Simulation summary

* Ti$_{5}$Zn$_{2}$Al intermetallic [No. 139], (100) surface, 5.9 Å thick film: HSE06 (remark: doubtful: it includes the strain energy of another functional's geometry) surface energy γ 1.93 J/m²
* AlGa$_{2}$AsTe$_{3}$ [No. 8], (010) surface, 4.1 Å thick film: MS0 (remark: doubtful: it includes the strain energy of another functional's geometry) surface energy γ 0.33 J/m²
* zinc blende CdSe, (110) surface, 8.6 Å thick film: PBEsol surface energy γ 0.34 J/m²
* CaMgNi$_{2}$In$_{4}$ intermetallic [No. 38], (010) surface, 10.5 Å thick film: HSE06 (remark: doubtful: it includes the strain energy of another functional's geometry) surface energy γ 1.03 J/m²
* YNiGe3 [Cmmm], (100) surface, 6.1 Å film: PBEsol surface energy γ 1.34 J/m²
* Ir$_{2}$ZnGa intermetallic [No. 123], (110) surface, 12.7 Å thick film: TM (remark: doubtful: it includes the strain energy of another functional's geometry) surface energy γ 2.38 J/m²
* ScRhPtZn intermetallic [No. 216], (110) surface, 8.8 Å thick film: r2SCAN surface energy γ 1.60 J/m²
* Au8Sb [I4/mmm], (100) surface, 8.9 Å film: PBEsol surface energy γ 1.01 J/m²
* LaMgNO [No. 29], (100) surface, 11.4 Å thick film: AM05 (remark: doubtful: it includes the strain energy of another functional's geometry) surface energy γ 0.84 J/m²
* tantalum molybdenum carbide (Ta$_{3}$Mo$_{3}$C$_{4}$) [No. 99], (110) surface, 6.6 Å thick film: r²SCAN+SOC (remark: doubtful: it includes the strain energy of another functional's geometry) surface energy γ 1.84 J/m²
* YScIr intermetallic [No. 189], (10$\bar{1}$0) surface, 18.3 Å thick film: LDA (remark: doubtful: it includes the strain energy of another functional's geometry) surface energy γ 1.35 J/m²
* yttrium bismuth oxide (YBiO$_{3}$) [No. 148], (0001) surface, 9.8 Å thick film: MS1 (remark: doubtful: it includes the strain energy of another functional's geometry) surface energy γ 0.83 J/m²
* tantalum vanadium carbide (TaV$_{5}$C$_{4}$) [No. 12], (100) surface, 18.4 Å thick film: r2SCAN surface energy γ 2.51 J/m²
* indium phosphide (InP) [No. 136], (001) surface, 14.6 Å thick film: HISS (remark: doubtful: it includes the strain energy of another functional's geometry) surface energy γ 0.74 J/m²; vs measured: InP (F-43m): surface energy 0.86 J/m² ((110) face, fracture surface energy)
* LaSc5Zn4 [P4/mmm], (110) surface, 4.7 Å film: r2SCAN surface energy γ 1.26 J/m²
* manganese cobalt aluminum boride (MnCoAlB$_{2}$) [No. 38], (010) surface, 5.8 Å thick film: SevenNet-l3i5 (machine-learned potential) surface energy γ 2.69 J/m²
* hafnium zirconium titanium nitride (HfZr$_{2}$TiN$_{4}$) [No. 12], (010) surface, 7.9 Å thick film: SOGGA (remark: doubtful: it includes the strain energy of another functional's geometry) surface energy γ 3.04 J/m²
* Sr$_{2}$SiO$_{4}$ [No. 11], (110) surface, 7.7 Å thick film: SCAN+rVV10 (remark: doubtful: it includes the strain energy of another functional's geometry) surface energy γ 1.27 J/m²
* lithium strontium phosphide (LiSrP) [No. 194], (11$\bar{2}$0) surface, 10.9 Å thick film: HSE06 surface energy γ 0.94 J/m²
* CaLa$_{2}$Zn intermetallic [No. 71], (001) surface, 6.1 Å thick film: HSE06 (remark: doubtful: it includes the strain energy of another functional's geometry) surface energy γ 0.95 J/m²
* Mg$_{2}$ScPd$_{2}$ intermetallic [No. 164], (10$\bar{1}$1) surface, 12.7 Å thick film: r2SCAN surface energy γ 1.10 J/m²
* zirconium nickel gallium antimonide (Zr$_{2}$Ni$_{4}$GaSb) [No. 164], (10$\bar{1}$0) surface, 3.6 Å thick film: r2SCAN surface energy γ 2.36 J/m²
* MoCrCN [No. 156], (11$\bar{2}$0) surface, 5.6 Å thick film: HSE06 (remark: doubtful: it includes the strain energy of another functional's geometry) surface energy γ 3.04 J/m²
* fluorite PaO$_{2}$, (110) surface, 3.8 Å thick film: HSE06 (remark: doubtful: it includes the strain energy of another functional's geometry) surface energy γ 1.08 J/m²